gas-phase formation of In(CH3)2(OOH) and CH4 from In(CH3)3 and H2O2 by protonolysis by r²SCAN-D4//ωB97X-D3(BJ) => ΔrH(298 K) -93.3 kJ mol⁻¹
the gas-phase protolysis BH2CH3 + H2 → BH3 + CH4 by r²SCAN-D4//ωB97X-D3(BJ) => ΔrH(298 K) 3.2 kJ mol⁻¹